{"formula": "intermediate state in Zr-O bond cleavage by F⁻(aq) in ZrO2 modeled as the cluster Zr(OH)2F-OZr(OH)3", "case": "3 further explicit waters, etchant at 1 mol/L, a path on which the metal first binds the new group; at this point: with the bond whole and a new group other than water on the metal", "xc": "ωB97M-V/SMD//B3LYP-D4", "Wiberg bond order (WBO) of the zirconium–oxygen bond to the leaving group": 0.41, "IAO charge on the central Zr atom [e]": 1.77, "q_IAO(leaving O) [e]": -0.84}